Task: estimate the DFT-r2SCAN result for ScRhIn2 (I4/mmm).
Answer: hyperbolic bandwidth 0.00 eV and average interband contribution to Im(ε) in the 800–2500 nm range 47

Task: estimate the DFT-r2SCAN result for InHfS2 (R3m, No. 160).
Answer: hyperbolic bandwidth 0.50 eV and average interband contribution to Im(ε) in the 800–2500 nm range 17

Task: estimate the DFT-r2SCAN result for PdCuZn (I4mm).
Answer: hyperbolic bandwidth 0.00 eV and average interband contribution to Im(ε) in the 800–2500 nm range 27

Q: What does DFT-r2SCAN give for SrPdCuAs2 (P4/nmm, No. 129)?
A: The hyperbolic bandwidth is 0.00 eV and the average interband contribution to Im(ε) in the 800–2500 nm range is 35.